Computed values

C13H13FO4S (space group P-1, no. 2); r²SCAN+rVV10; field gradient Vzz (S) -20.4 ×10²¹ V/m²; field gradient's asymmetry (S) 0.23; quadrupole coupling size (S) 34.2 MHz; highest NQR line (S) 17.3 MHz; field gradient Vzz (F) 27.4 ×10²¹ V/m²; field gradient's asymmetry (F) 0.16
Cs2NiSb2 (space group Cmcm, no. 63); r²SCAN+rVV10; field gradient Vzz (Ni) -4.71 ×10²¹ V/m²; field gradient's asymmetry (Ni) 0.84; quadrupole coupling size (Ni) 18.5 MHz; highest NQR line (Ni) 10.3 MHz; field gradient Vzz (Sb) 27.5 ×10²¹ V/m²; field gradient's asymmetry (Sb) 0.08